Computed values

Calculations on the (101) surface of Y4Sc3 in I4/mmm (13.6 Å film) with PBEsol yield a ⟨d_NN⟩ of 3.212 Å, a film thickness (nucleus to nucleus) of 13.22 Å and a minimum interatomic distance of 3.047 Å.